Simulation summary

According to r2SCAN+rVV10, initially bare Ag(111), after adsorbing 13.9 F per nm² (0.86 nm² cell) (remark: a rebuilt layer, which a real surface needn't reach; from a provisional projection) has a mean ICOHP of the intact back bonds to Ag before the modification (surface Ag bonded to 1 F of the added atoms) of -0.61 eV and a mean ICOHP of the intact back bonds to Ag after the modification (surface Ag bonded to 1 F of the added atoms) of -0.56 eV.